Within r2SCAN with HSE06 band edges, a NbSi2/In2AsP(001) stack (remark: this method failed a lab check: a barrier's change between two contacts on one III–V crystal; this method failed a lab check: a barrier's change between two nitrides or other such compounds on Si or Ge) is found to have an n-type Schottky barrier height of 0.14 eV and a p-type Schottky barrier height of 0.61 eV. Within r2SCAN+rVV10, Fm-3m VN(100)/P63/mmc CuScO2(10-10) (remark: this method failed a lab check: work of separation) is found to have a work of separation of 0.91 J m⁻². a crystalline Mo3Cd gate electrode on a-Al2O3, with 4.5 O/nm² at the interface was studied in r2SCAN meta-GGA (remark: a learned potential made the glass; this method failed its lab check), where its EWF equals 4.559 eV. Within r2SCAN+rVV10 with HSE06 band edges, the P42/mnm SnO2(100)/P-1 Te3SeO8(001) heterointerface is found to have a VBO (film relative to the substrate) of -1.08 eV and a CBO (film relative to the substrate) of -2.14 eV. an Y3Si5/Si(001) stack, with segregated Ag was studied in r2SCAN meta-GGA, where its interfacial energy γ equals 1.01 J m⁻². LaSe on 3C-SiC(110) was studied in r2SCAN with HSE06 band edges (remark: this method failed its lab check), where its n-type Schottky barrier height equals 0.60 eV and its p-type Schottky barrier height equals 1.62 eV. R-3m Bi2Te2Se(0001)/P63/mmc BN(0001) was studied in r2SCAN+rVV10, where its work of separation equals 0.27 J m⁻², its minimum atom–atom distance between film and substrate equals 3.80 Å and its interfacial dipole equals 0.18 eV. R-3m Sb2Te3(0001)/Fm-3m MgO(100) was studied in r2SCAN+rVV10, where its work of separation equals 0.32 J m⁻², its minimum atom–atom distance between film and substrate equals 3.41 Å and its interfacial dipole equals 0.08 eV.